First-principles data

Task: estimate the DD-PBE0 on HSE06 geometries result for substitutional vanadium on the In site in bixbyite indium oxide in No. 206 (charge 0, spin 1, on the In site with 6 O at a mean 2.19 Å, about C2 symmetry, nucleus: In with 6 O at 2.12 to 2.25 Å, 3.35 Å from the atom with the most spin, mean of 2 alike) (remark: the isotropic part lacks core polarization).
Answer: Fermi contact hyperfine parameter a of ¹¹⁵In 44.0 MHz and ¹¹⁵In anisotropic HF coupling A_aniso (A∥ = A_iso + 2A_aniso) 0.82 MHz